With DFT (r2SCAN), we obtain for a (100)-oriented Cu<sub>2</sub>TiS<sub>3</sub> surface in C2/m (Cu-terminated, with S beneath, from the bulk band edges) an electron affinity of 4.44 eV.
With DFT (r2SCAN), we obtain for a (210)-oriented CaO surface (terminated by half a plane of CaO, with CaO beneath, from the bulk band edges) an electron affinity of 0.19 eV. When CaO (Fm-3m) is measured, the electron affinity is 0.8 eV (approximate).
Calculations on the (010) surface of AgGaSeS in Cc (ending in S over Ga, from the bulk band edges) with hybrid DFT (HSE06) yield an electron affinity of 4.47 eV.
Calculations on a (112)-oriented ordered CdTe<sub>0.5</sub>Se<sub>0.5</sub> surface in P-4m2 (Cd-terminated, with CdTeSe beneath, from the bulk band edges) with hybrid DFT (HSE06) yield an electron affinity of 4.55 eV.
Calculations on a (010)-oriented Ga<sub>2</sub>GeO<sub>4</sub> surface in Ama2 (terminated by half a plane of O, with Ge beneath, from the bulk band edges) with hybrid DFT (HSE06) yield an electron affinity of 3.62 eV.
Calculations on a (101)-oriented La<sub>2</sub>NiO<sub>4</sub> surface in I4/mmm (NiO-terminated, with O beneath, from the bulk band edges) with r2SCAN+U yield an electron affinity of 2.78 eV.
Calculations on a (110)-oriented Zn<sub>3</sub>Ta<sub>2</sub>O<sub>8</sub> surface in C2/c (terminated by 2 O, with Zn beneath, from the bulk band edges) with DFT (r2SCAN) yield an electron affinity of 3.40 eV.
Calculations on a (11-1)-oriented Ba<sub>2</sub>LaTaO<sub>6</sub> surface in C2/m (O-terminated, with LaTaO<sub>2</sub> beneath, from the bulk band edges) with DFT (r2SCAN) yield an electron affinity of 1.14 eV.
Calculations on a (11-1)-oriented pyroxene NaMnGe<sub>2</sub>O<sub>6</sub> surface (NaO-terminated, with Ge beneath, from the bulk band edges) with r2SCAN+U yield an electron affinity of 5.01 eV.
Calculations on a (001)-oriented MgZnZrO<sub>4</sub> surface in Imma (Zr<sub>2</sub>O<sub>4</sub>-terminated, with Zn beneath, from the bulk band edges) with DFT (r2SCAN) yield an electron affinity of 2.35 eV.
Calculations on a (111)-oriented B2 BaSe surface (terminated by half a plane of Se, with Ba beneath, from the bulk band edges) with hybrid DFT (HSE06) yield an electron affinity of 2.65 eV. Experimentally, BaSe (cubic, Fm-3m) has an electron affinity of 0.95 eV (298 K).
Calculations on the (101) surface of Ba2ZnGe2O7 in P-421m (ending in O (out of GeO) over Ba, 2 O, Ge (out of GeO) and ZnO, from the bulk band edges) with DFT (r2SCAN) yield an electron affinity of 1.97 eV.
With hybrid DFT (HSE06), we obtain for a (110)-oriented ZnCN<sub>2</sub> surface in I-42d (N-terminated, with C beneath, from the bulk band edges) an electron affinity of 2.59 eV.
With DFT (r2SCAN), we obtain for the (10-10) surface of ZnS in P63mc (ending in Zn7S7 over Zn7S7, from the bulk band edges) an electron affinity of 3.87 eV. In experiments on ZnS (phase not stated), the electron affinity is 3.9 eV (300 K).
Calculations on a (001)-oriented SrPO<sub>3</sub>F surface in P2<sub>1</sub>/c (O-terminated, with OF beneath, from the bulk band edges) with hybrid DFT (HSE06) yield an electron affinity of 0.98 eV.
Calculations on a (010)-oriented ordered Cd<sub>0.2</sub>Zn<sub>0.8</sub>Se<sub>0.8</sub>S<sub>0.2</sub> surface in Imm2 (Se-terminated, with Zn and CdS beneath, from the bulk band edges) with hybrid DFT (HSE06) yield an electron affinity of 4.08 eV.